Computed values

Ta3Ge5 (P4/mmm)
functional: DFT (r2SCAN)
formation energy: 0.32 eV per atom

CoGe₂Ni₃Si₂ (Pm, monoclinic)
functional: TPSS
remark: doubtful: it includes the strain energy of another functional's geometry
formation energy: -0.40 eV per atom

MgSnO2 (P4mm)
functional: r2SCAN+D3(BJ)
formation energy: -1.92 eV per atom

ordered ScGa₀.₅Al₀.₅O₃ (P6̄m2, hexagonal)
functional: DFT-LDA
remark: doubtful: it includes the strain energy of another functional's geometry
formation energy: -3.33 eV per atom

RbVF3 (Pm-3m)
functional: DFT (PBEsol)
formation energy: -2.61 eV per atom

LaO₆Sc₂Y (P3̄m1, trigonal)
functional: SevenNet-0 (machine-learned potential)
formation energy: -3.54 eV per atom

Bi2TeSe (P3m1)
functional: PBE+D3(BJ)
formation energy: -0.26 eV per atom

ordered Ba₀.₅Ca₀.₅ZrO₃ (P4/mmm, tetragonal)
functional: LAK
remark: doubtful: it includes the strain energy of another functional's geometry
formation energy: -3.54 eV per atom